Task: estimate the DFT (r2SCAN) result for an O atom (bonded to 4 Zn; 3.16 Å from the defect) at an O vacancy holding one H (charge -1; as H on metal; the missing O was bonded to 1 In and 3 Zn; nearest metals Zn at 1.6 Å, Zn at 1.9 Å, In at 2.1 Å, Zn at 2.5 Å and Zn at 3.1 Å) in amorphous In-Zn oxide (In:Zn = 1:5) (remark: such values missed their lab check; a learned potential made the glass; it may ionize in a larger cell; metals trap two of the electrons, and in HSE06 such forms are almost never as stable as charge +1).
Answer: quadrupole coupling C_Q of ¹⁷O 3.13 MHz and field-gradient asymmetry η 0.64

Q: What does DFT (r2SCAN) give for an O atom (bonded to 2 In and 1 Ga; 3.61 Å from the defect) at interstitial H (charge +1; as a hydroxyl; nearest metals In at 2.5 Å, In at 2.6 Å, In at 2.7 Å, Ga at 2.8 Å and Ga at 2.8 Å) in non-crystalline In-Ga oxide of metal composition In:Ga = 1:1 (remark: such values missed their lab check; a learned potential made the glass; includes a lasting rearrangement of the glass)?
A: The quadrupole coupling C_Q of ¹⁷O is 5.55 MHz and the field-gradient asymmetry η is 0.27.

Task: estimate the LAK on r2SCAN geometries result for an O atom (bonded to 2 Ga and 1 Zn at 1.83 to 2.05 Å) in amorphous indium gallium zinc oxide with an atomic ratio of In:Ga:Zn = 2:1:1 (pristine structure from quench run 8) (remark: such values missed their lab check; a learned potential made the glass).
Answer: quadrupole coupling C_Q of ¹⁷O -4.85 MHz

Task: estimate the HSE06 on r2SCAN geometries result for an O atom (bonded to 3 In; 3.07 Å from the defect) at an O vacancy with one H 3.7 Å away (charge -1; as H on metal; the missing O was bonded to 2 In and 1 Ga; the metals nearest to the vacant site are In at 2.0 Å, In at 2.0 Å, In at 3.4 Å, In at 3.4 Å and In at 3.5 Å) in amorphous In-Ga oxide (In:Ga = 3:1) (remark: such values missed their lab check; a learned potential made the glass; metals trap two of the electrons, and in HSE06 such forms are almost never as stable as charge +1).
Answer: quadrupole coupling C_Q of ¹⁷O 5.66 MHz